DFT results

gas-phase DEA channel InBr3(thf) + e⁻ → Br⁻ + InBr2(thf), thf: tetrahydrofuran | r2SCAN-D4//ωB97X-D3(BJ) (remark: not checked against measurements) | thermochemical threshold energy at 0 K: 0.06 eV
C (Fd-3m), under (001)[110] shear, all other stress components relaxed | DFT-r2SCAN (remark: past the first instability in r2SCAN) | lowest phonon frequency (over a small supercell's wavevectors without the translations, negative if imaginary, at 21% shear strain): 13.14 THz
amorphous HfO2 on amorphous Al2O3, Al atom (bonded to 4 O at 1.72 to 2.02 Å; 1.8 Å from the defect's centre; 1.6 Å into the amorphous Al2O3 from the interface) at an O vacancy (charge 0; 1.9 Å into the amorphous Al2O3 from the interface) in a stack | HSE06 ΔSCF (remark: atoms' shifts narrowly missed their lab check; one small model of the interface; the frozen core made Al's shifts 12% off in test molecules) | core-level Al 2p binding-energy shift (relative to the mean line inside the amorphous Al2O3 without the defect): -1.08 eV
borophosphosilicate glass with three B and two P to 14 Si (modelled as Si28B6P4O75), reaction B-O + HF → B-F + H-O of one molecule with one B-O bond, at one 1.36 Å bond picked as typical, with the attacked B bonded to 3 O, and the leaving O to 1 B and 1 Si at an angle of 127° to the bond, before the molecule comes | r2SCAN+rVV10 (remark: the glass is a bond-switching model) | Bader charge of the attacked B: 2.42 e | Bader charge of the leaving O: -1.62 e
initially bare CoSi2(111), ending in a Si-Co-Si trilayer, after adsorbing 8.2 H per nm², reaction H(g) → H(surface), 1.10 nm² cell | rev-vdW-DF2//r2SCAN+rVV10 (remark: not checked against measurements) | mean reaction energy (from zero up to this coverage): -2.81 eV
H-covered Si0.5Ge0.5(001)-2×1, strained to the lattice of Si (−2.0%), reaction Ge2H6(g) + H* → GeH3* + GeH4(g) (exchange with a surface group; the molecule's Ge atom gives one of its own H atoms to the leaving group, and takes the surface's) at a surface Si atom, 2.36 nm² cell | r2SCAN+rVV10 (remark: not checked against measurements; a lower path may exist; one random arrangement of the alloy) | activation barrier (from the adsorbed state): 1.78 eV | transition-state energy (relative to the separated reactants): 1.42 eV | reverse barrier (from the adsorbed products): 1.73 eV | overall barrier (largest rise from any state to a later one, desorption included): 1.78 eV
low-density amorphous InGaZnO4 (4.75 g/cm³), Ga atom (neighbours O at 1.83, 1.85 and 1.85 Å; H at 1.71 Å; nearest metal In at 2.95 Å; 1.71 Å from the defect) at an O vacancy holding one H (charge +1; as H on metal; the missing O was bonded to 2 In, 1 Ga and 1 Zn; nearest metals Ga at 2.0 Å, In at 2.0 Å, In at 2.5 Å, Zn at 2.8 Å and Zn at 3.5 Å) | LAK ΔSCF on r2SCAN geometries (remark: not checked against measurements; a learned potential made the glass; without the cell's charged background, about 0.2 eV higher per unit of positive charge) | core-level Ga 2p binding-energy shift (relative to its element's mean in the defect-free film): 0.53 eV
gaseous GeF(NH2)3⁻, doublet, anion of: triaminofluorogermane | ωB97X-D3(BJ) (remark: the ion is at best metastable) | lowest Hirshfeld spin population on one amido ligand: 0.04 | highest Hirshfeld spin population on one amido ligand: 0.21
an isolated pair of neutral B and Bi atoms, lowest electronic state found, relative to the separate atoms | scalar-relativistic ωB97M-V (remark: not checked against measurements) | interaction energy (0.5 Å apart): 709.7 eV | interaction energy (0.6 Å apart): 406.8 eV | interaction energy (0.7 Å apart): 240.3 eV
the gas-phase reaction Ti(N(CH3)2)2Cl2 → Ti(CH3NCH2)Cl2 + HN(CH3)2 | RPBE//PBE0-D3(BJ) (remark: not checked against measurements) | reaction enthalpy at 298 K: 172.2 kJ/mol
the gas-phase dissociation S(O)H2 → S(O)H + H | PBE0-D3(BJ)//ωB97X-D3(BJ) (remark: not checked against measurements) | bond dissociation energy at 0 K: 2.30 eV
interstitial O in amorphous Ga-Zn oxide (Ga:Zn = 2:1), at a site where it rests at charge 0 as a peroxide ion, with O bonded to Ga at 1.89 Å, Ga at 2.00 Å, Zn at 2.45 Å, and O bonded to Zn at 1.97 Å, Ga at 2.07 Å | DFT-HSE06 (remark: a learned potential made the glass; not checked against measurements, and a related check on crystals missed; a single hole may be bound too weakly; one site in one model) | transition level below conduction band (0/-1): 0.95 eV | transition level below conduction band (-1/-2): 1.92 eV | transition level above valence band (0/-1): 2.33 eV | transition level above valence band (-1/-2): 1.36 eV
organosilicate glass (SiCOH) with CH3/Si = 2/3 (Si27C18O45H54 model), one H2O molecule, static, min.-energy site, 1 cell, d(center–nearest atom) = 2.23 Å in pristine glass, min. contact d(H···O) = 1.88 Å | r2SCAN+rVV10 (remark: the glass is a bond-switching model) | Bader charge of the molecule: -0.02 e | longest bond length in the molecule: 0.971 Å | largest displacement of an atom of the glass: 0.36 Å | strain energy of the glass: 0.07 eV
Ru(CO)2* → Ru(CO)* + CO* on Ru(10-11) | rev-vdW-DF2 (remark: this method missed its lab check) | activation barrier from the adsorbed reactant: 0.39 eV
SiBrN(CH3)2(ads) → N(CH3)2(ads) + SiBr(ads) on C54-phase TiSi2(111) with Si termination | harmonic transition-state theory on RPBE//rev-vdW-DF2 (remark: a lower minimum than the products' lies just after the saddle) | log10 of the backward rate constant in s⁻¹ (300 °C, per site at unit coverages): 10.1
gaseous GaF2I, name: difluoroiodogallium | ωB97M-V//ωB97X-D3(BJ) | vertical ionization energy: 10.69 eV